Simulation summary

Within r²SCAN+rVV10, Ac2SeS2 (P-3m1) is found to have an occupation n_6d per Ac atom of 1.7, an occupation n_5f per Ac atom of 0.5, an Ac 5f-band center vs. VBM (occupied states) of -2.22 eV, an occupation n_4p per Se atom of 4.7, a Se 4p-band center vs. VBM (occupied states) of -1.32 eV and an occupation n_3p per S atom of 4.6.